Q: What does HSE06 ΔSCF on r²SCAN geometries give for a vacancy–H defect pair (V_O–H_i) in cuprous oxide (Pn-3m, #224) (charge +1, atom: Cu with 1 H at 1.62 Å and 1 O at 1.90 Å, 1.6 Å from the defect) (remark: such values missed their lab check, which had only other elements; the H fills the vacancy)?
A: The Cu 2p core-level binding energy shift from the defect-free crystal is 1.27 eV.